DFT results

## Al4P3As in Cm, (010) surface, 7.8 Å film
PBE results
remark: doubtful: it includes the strain energy of another functional's geometry
surface energy σ: 0.85 J/m^2

## triclinic In4N2PSb in P1, neutral point defect V_P, 32-atom cell, chemical potentials of the pure elements
r2SCAN results
energy of formation: -0.02 eV

## hexagonal TaVSe4 in P-6m2, neutral point defect v_Se (next to 3 V), simulation box of 24 atoms
PBE+D3(BJ) results
electronic DOS in a window of about ±0.4 eV centered on the Fermi energy: 0.617 states/eV per atom
total spin moment m_s of the cell: 0.007 μ_B
max. atomic spin moment m_s: 0.001 μ_B

## rhombohedral Ga4InSb5 (11-20) surface in R3m, 4.5 Å thick
PBE results
ionization potential (IP): 4.83 eV